| crystal | space group | case | method | remark | γ_surf [J/m^2] |
|---|---|---|---|---|---|
| Ti2HgN | P63/mmc | (10-11) surface | DFT-r2SCAN | - | 1.80 |
| UNi2Si2 | I4/mmm | (103) surface | DFT-r2SCAN | - | 1.65 |
| perovskite SrIrO3 | Pnma | (100) surface | DFT-r2SCAN | - | 1.13 |
| Th2Rh2Cd | P4/mbm | (1 0 0) slab | r2SCAN+rVV10 | - | 1.51 |
| Be2GeSiP4 | I-4 | (1 2 1) slab | DFT-r2SCAN | - | 1.24 |
| ZnAl10O16 | R3m | (10-11) slab | DFT-r2SCAN | may be polar | 1.75 |
| Nb2S | C2/m | (001) surface | DFT-r2SCAN | - | 0.89 |
| Lu2NS | P63/mmc | (20-23) surface | DFT-r2SCAN | - | 1.43 |
| Bi4(P2Se6)3 | P-1 | (001) surface | r2SCAN+rVV10 | - | 0.20 |
| 18R-SnSe2 | - | (0001) slab | r2SCAN+rVV10 | - | 0.15 |
| GdPd5Al2 | I4/mmm | (1 1 6) slab | DFT-r2SCAN | - | 1.61 |
| ZnMn2Te4 | Fd-3m | (2 1 0) slab | DFT-r2SCAN | - | 0.39 |